First-principles data

hafnium oxide HfO2 (No. 14), temperature: 300, grain: 20; Boltzmann equation in PET-MAD, on a structure that the potential relaxed and DFT didn't; wave-like tunneling fraction of κL at 300 K from the Boltzmann transport equation with a machine learning potential: 3.00 %; relative contribution of four-phonon processes to the scattering of heat-carrying modes at 300 K, from the Boltzmann transport equation with a machine-learned potential: 3.0 %; MLIP-BTE mean free path Λ50 at 50% thermal conductivity accumulation at 300 K: 36.3 nm; lattice contribution to the a-axis thermal conductivity at 300 K (MLFF + BTE): 12.61 W/(m K); κL along b at 300 K (BTE, MLIP): 13.13 W/(m K); c-axis lattice thermal conductivity at 300 K from the Boltzmann transport equation with a machine-learned potential: 10.95 W/(m K) [experiment: HfO2 (phase not stated): thermal conductivity 1.73 W/(m K) (ceramic, density 9.0 g/cm3), thermal conductivity 1.1 W/(m K) (298 K)]